Simulation summary

Compound, Space group, System, Method, Remark, Result
YZrGe2, "Pmn2_1, #31", -, r2SCAN, -, crystallographic density Dx 6.54 g/cc; decomposition energy (negative if stable) 29 meV atom⁻¹; atomisation energy per atom 5.29 eV per atom; electronic DOS g(EF) 0.42 per eV per atom
InAlP2, I-42d, Ca on Al's site, "r2SCAN, against HSE06's band edges", -, Ca acceptor level above the valence band maximum 0.54 eV; deepest defect level measured from the nearest band edge 0.54 eV
Li3NbO4, Pmn21, -, r2SCAN, -, energy gain on self-trapping of an excess electron 1.01 eV; depth of the electron polaron state below the conduction band minimum 2.22 eV; E_CBM − E_level for an electron self-trapped on niobium 2.22 eV
Sr2Ni2GeP, P21, "(012) surface, no spin", r2SCAN, -, surface energy σ 1.0 J m-2
Ba3(CN2)2, "P-3m1, #164", -, r2SCAN+rVV10, -, crystallographic density Dx 3.59 g/cc; atomisation energy per atom 5.38 eV per atom; electronic DOS g(EF) 0.216 per eV per atom
InAl3P4, P-43m, -, r2SCAN, -, E_form -0.6 eV per atom
BaTm2O4, P-6, -, r2SCAN, -, atomic volume 15 Å^3/atom
RbSr2IO6, "R-3, #148", -, r2SCAN, -, G 25 GPa; Young modulus 65 GPa
Nb4WO13, P1, -, r2SCAN, -, G 82 GPa; Young modulus 212 GPa
Li5Ru4O12, "P2/m, #10", -, r2SCAN, -, calculated minimum direct energy gap 0.85 eV
Ba2Mg2Bi3, C2/m, (100) surface, r2SCAN, "on (100), C next to Ba, H to Ba and Bi", activation barrier Ea for CH4(ads) dissociation calculated with the r2SCAN functional 1.85 eV; activation barrier Ea for dissociative adsorption of CH4(g) calculated with the r2SCAN functional 1.69 eV; energy of the CH4 dissociation transition state with the r2SCAN functional 1.69 eV
NaLiBaGeO4, I-4, (100) surface, r2SCAN, -, r2SCAN molecular adsorption energy of H2 -0.12 eV
Mg3ZnO4, "Cmmm, #65", -, r2SCAN, -, E_form -2.6 eV per atom
GeV2O7, "Pa-3, #205", -, r2SCAN+U, -, atomic volume 15 Å^3/atom
(001)-oriented Ti4WC5 surface, "I4/m, #87", -, r2SCAN, -, surface energy σ 1.6 J m-2
(010)-oriented LiMgMnIn12Al2As16 surface, "Fmm2, #42", -, r2SCAN, "on the LiMgMnIn2As4 side of (010), O next to Li and Mg, H to As", r²SCAN co-adsorption energy of adjacent H2O fragments -1.58 eV